First-principles data

[r2SCAN meta-GGA] W2AlB2 [P4/mbm]: degree of elongation of the equilibrium particle shape = 1.18, flatness of the Wulff construction = 1, fraction of the Wulff shape covered by the predominant {hkl} family = 48 %, average surface energy of the equilibrium crystal shape = 2.682 J/m^2, formation energy of a 5-nanometer particle = -0.112 eV/atom, Wulff crystal sphericity = 0.94